Calculated properties

1. wurtzite BeO (P63mc, #186), W_Be, each chemical potential set to the energy per atom of the pure element: HSE (remark: a hybrid suits this metal reservoir poorly; not checked against measurements) formation energy with Fermi level in mid gap 10.35 eV, most stable charge with Fermi level in mid gap 1 e, formation energy with Fermi level at valence band top (charge +4) -2.02 eV, formation energy with Fermi level at valence band top (charge +3) -1.00 eV, formation energy with Fermi level at valence band top (charge +2) 1.09 eV, formation energy with Fermi level at valence band top (charge +1) 5.56 eV
2. rutile SnO2, Os_Sn, charge +3, spin 1/2, about D2h symmetry, nucleus: Os with 6 O at 1.85 to 1.89 Å, part of the defect and with the most spin: r2SCAN on HSE06 geometries (remark: transition-metal guests' couplings missed their lab check; the orbital term is left out, and may be large; the isotropic part lacks core polarization; in a test radical the isotropic part was over 25% off the all-electron value) axial ¹⁸⁹Os hyperfine coupling b (A∥ = a + 2b) -64.8 MHz
3. cubic Al3InAs4 (P-43m, #215), B_As, ordered phase of the alloy: r2SCAN with HSE06 band edges (remark: not converged with the cell's size) transition level above valence band (-1/-2) 0.80 eV, transition level below conduction band (-1/-2) 1.35 eV
4. amorphous In2O3, In atom (bonded to 6 O at 2.09 to 2.51 Å), defect-free, quenched sample 7: r2SCAN with semicore states (remark: such values missed their lab check, which had only other elements; a learned potential made the glass) quadrupole coupling C_Q of ¹¹⁵In 304 MHz
5. amorphous In-Zn oxide (In:Zn = 1:5), Zn atom (bonded to 3 O and 1 H; to 4 O without the defect; 1.69 Å from the defect) at an O vacancy holding one H (charge +1; as H on metal; the missing O was bonded to 4 Zn; nearest metals Zn at 1.9 Å, Zn at 2.0 Å, Zn at 2.2 Å, Zn at 2.3 Å and Zn at 2.7 Å): r²SCAN (remark: such values missed their lab check; a learned potential made the glass) quadrupole coupling C_Q of ⁶⁷Zn 8.4 MHz, field-gradient asymmetry η 0.81
6. the aqueous cleavage of the Sc-O bond of Sc(OH)F(H2O)-OSc(OH)2(H2O) (a cluster model of Sc2O3) by F⁻, 3 further explicit waters, etchant at 1 mol/L, an alternative to the lowest path found, a path on which the metal first binds the new group: r2SCAN-D4/SMD//B3LYP-D4 (remark: this method missed its lab check; the metal has fewer neighbors than in many solids, so may react far more easily than its film; the metal may hold too few waters; ωB97M-V's barriers on metals are below measured ones; forms with a further bridge, which can be much lower, were left out) Gibbs energy barrier at 25 °C (largest rise from the reactants or any minimum reached first) 34.4 kJ/mol
7. a-SiO2 with 4.1 F atoms/nm², etch step (*O)2SiF2 + H2O(g) → (*O)SiF2(OH) + *OH (H2O breaking the Si-O back bond; once the site has reacted with 1 HF), site: Si, initial bonds: F 1.56 Å, F 1.57 Å, O 1.60 Å, O 1.60 Å, bond broken: 1.60 Å, cell area: 1.45 nm²: r2SCAN+rVV10 (remark: this method missed its lab check on barriers; one patch of a glass that a learned potential made; one site of one small amorphous model; the surface is metastable, as it has a lower form) activation barrier (from the adsorbed state) 1.14 eV, transition-state energy (relative to the separated reactants) 0.64 eV, reverse barrier 1.07 eV
8. Ni(CH3C(CH2)CH3)Cl adsorbed on Al-terminated Ni2Al3(10-11): RPBE//rev-vdW-DF2 (remark: the same calculation in rev-vdW-DF2 missed its lab check; some starts fell apart, so it may be short-lived) formation energy (against Ni(s), CH4(g), HCl(g) and H2(g)) 1.25 eV